Computed values

r2SCAN + SOC predicts that layered alpha-LiAlO2 has a spin splitting of the valence band of 0.00 meV, a k-linear spin-splitting coefficient of the valence band of 0.00 eV Å, a magnitude of the conduction-band spin splitting of 0.00 meV and a SOC-induced spin-splitting parameter α (conduction band) of 0.00 eV Å.

r2SCAN + SOC gives C10H12BrNO3S (P21) a spin splitting of the valence band of 13 meV, a k-linear spin-splitting coefficient of the valence band of 0.05 eV Å and a magnitude of the conduction-band spin splitting of 0.00 meV.

r2SCAN + SOC predicts that RbBeInF4 (P21/m, no. 11) has a spin splitting of the valence band of 0.00 meV, a k-linear spin-splitting coefficient of the valence band of 0.00 eV Å, a magnitude of the conduction-band spin splitting of 0.00 meV and a SOC-induced spin-splitting parameter α (conduction band) of 0.00 eV Å.

r2SCAN + SOC predicts that FrPbF5 (Imma) has a spin splitting of the valence band of 0.00 meV, a k-linear spin-splitting coefficient of the valence band of 0.00 eV Å, a magnitude of the conduction-band spin splitting of 0.00 meV and a SOC-induced spin-splitting parameter α (conduction band) of 0.00 eV Å.

r2SCAN + SOC predicts that Ge(NH3)2F4 (P21/c, no. 14) has a spin splitting of the valence band of 0.00 meV, a k-linear spin-splitting coefficient of the valence band of 0.00 eV Å, a magnitude of the conduction-band spin splitting of 0.00 meV and a SOC-induced spin-splitting parameter α (conduction band) of 0.00 eV Å.

r2SCAN + SOC predicts that C6H8KNO4 (C2/c, no. 15) has a spin splitting of the valence band of 0.00 meV, a k-linear spin-splitting coefficient of the valence band of 0.00 eV Å, a magnitude of the conduction-band spin splitting of 0.00 meV and a SOC-induced spin-splitting parameter α (conduction band) of 0.00 eV Å.

r2SCAN + SOC gives (NH4)2TiF6 (P-3m1) a spin splitting of the valence band of 0.00 meV, a k-linear spin-splitting coefficient of the valence band of 0.00 eV Å, a magnitude of the conduction-band spin splitting of 0.00 meV and a SOC-induced spin-splitting parameter α (conduction band) of 0.00 eV Å.

r2SCAN + SOC predicts that CsKPo (P4/nmm) has a spin splitting of the valence band of 0.00 meV, a k-linear spin-splitting coefficient of the valence band of 0.00 eV Å, a magnitude of the conduction-band spin splitting of 0.00 meV and a SOC-induced spin-splitting parameter α (conduction band) of 0.00 eV Å.